Calculated properties

formula; symmetry; system; method; remark; vacuum work function [eV]
monoclinic MgGa5(110) surface; C2/m, monoclinic; d_slab = 11.0 Å; DFT (PBEsol); -; 4.24
Zr2TiS6; -; V_S^{0} center (next to 2 Ti and 1 Zr) in a sheet, cell size N_atoms = 27; DFT (PBEsol); -; 5.31
hexagonal SrAs(11-20) surface; P-6m2, hexagonal; d_slab = 9.6 Å; optB88-vdW; -; 2.72
SrPdSi3; I4mm; (100) surface, 8.5 Å film; r2SCAN+SOC; -; 3.84
tetragonal ScFe4Si2(001) surface; P42/mnm, tetragonal; d_slab = 3.7 Å; HSE06 hybrid DFT; doubtful; 4.66
YAuAgIn; -; (110) film, about 10 Å thick, with Cd for the outermost Ag; r2SCAN meta-GGA; -; 3.98
rhombohedral Cu3Si2(10-11) surface; R-3m, rhombohedral; d_slab = 9.3 Å; r2SCAN+D4; -; 4.58
tetragonal Zr4Al(001) surface; I4/m, tetragonal; d_slab = 8.5 Å; HSE06 hybrid DFT; -; 3.70